Simulation summary

tetragonal CaNiAgSi2 (#119)
functional: MS2
density of states within about 0.2 eV of the Fermi level: 0.526 states/eV per atom

chalcopyrite CuGaTe2 (I-42d), +3% uniaxial strain along [110], other dimensions held
functional: r²SCAN
remark: without LO-TO splitting
highest zone-center phonon: 199 cm⁻¹

orthorhombic CaAl2Te2Se2 (#30)
functional: GGA-PBEsol
bulk modulus: 32 GPa

CsKGaInCl6 (R3)
functional: GGA-PBEsol
static dielectric constant: 15

tetragonal CsNaMg2Sb2 (#99)
functional: r²SCAN
lattice constant a: 4.744 Å
lattice constant c: 9.249 Å
density: 3.574 g/cm³
mean distance to the nearest neighbour: 3.131 Å
mean distance from Sb to its 4 nearest neighbours: 2.913 Å

CsCd4P3 (P4/mmm)
functional: HSE
theoretical band gap: 1.2 eV

rhombohedral EuNi3 (#166)
functional: SevenNet-0 (machine-learned potential)
shear modulus (Hill average): 36.58 GPa
Young's modulus (Hill average): 97.01 GPa
elastic constant C11: 193.0 GPa
elastic constant C12: 71.92 GPa
elastic constant C13: 44.18 GPa
elastic constant C33: 144.6 GPa

Na2HgTe2 (I4/mmm)
functional: PBEsol+D3(BJ)
lowest optical phonon at the zone centre (negative if imaginary): -32.35 cm⁻¹